DFT results

* hydroxylated (1̄11) face of monoclinic-phase ZrO₂ bearing 4.5 bridging OH groups per square nanometer, surface Zr atom (bonded to 6 O, and to Cl of the adsorbate; 1.3 Å below the adsorbate-free surface's top heavy atom) beside the adsorbed product of the step O-H* + AlMe2Cl → O-AlMeCl* + CH4, coverage 0.75 × 10¹⁴ cm⁻²: r2SCAN on r2SCAN+rVV10 geometries (remark: the product may have lower forms) net Bader charge of the zirconium atom in the ground state 2.65 e, Bader atomic charge q(Zr) in the core-hole final state, hole charge counted 2.68 e
* AlN(101̄0) surface with every topmost Al capped by one OH and every topmost N by one H, Zr atom (bonded to 4 Cl, and to 2 O of the surface) of intact adsorbed ZrCl4, coverage 1.08 × 10¹⁴ cm⁻²: r2SCAN on r2SCAN+rVV10 geometries (remark: the surface is metastable, as it has a lower form) net Bader charge of the zirconium atom in the ground state 2.49 e, Bader atomic charge q(Zr) in the core-hole final state, hole charge counted 2.44 e, increase in the adsorbate's Bader electron population with the core hole (an overestimate of the charge transfer) 0.22
* hydroxylated hexagonal La2O3(0001), with 10.0 OH per nm², Zr atom (in C7H12NOZr; bonded to O, N and 5 C, and to 3 O of the surface) of the adsorbed product of the step O-Zr(C5H5)(NMe2)2* + H2O → O-Zr(C5H5)(NMe2)(OH)* + HNMe2 (earlier: ZrCp(NMe2)3 binds at O-H and loses NMe2 as HNMe2), coverage 0.83 per nm²: r2SCAN on r2SCAN+rVV10 geometries (remark: one of several forms of this termination; the surface is metastable, as it has a lower form; the product may have lower forms) net Bader charge of the zirconium atom in the ground state 2.51 e
* an extra Zr atom in amorphous W50Si20N30, relaxed from the largest voids, mean over sites: r2SCAN (remark: a learned potential made the glass) Bader charge of Zr at its equilibrium site 1.79 e, Bader volume of Zr at its equilibrium site 12.4 Å3, local moment on the Zr atom at its resting site 0 μ_B, shortest Zr–X distance (X = any atom), relaxed geometry 2.16 angstrom
* bixbyite yttrium(III) oxide, Zr(Y)-Zr(Y) associate, charge 0, on the Y site with 6 O at 2.25 to 2.33 Å, atom: Zr with 6 O at 2.11 to 2.43 Å, part of the defect: r2SCAN net Bader charge on Zr in the ground state 2.25 e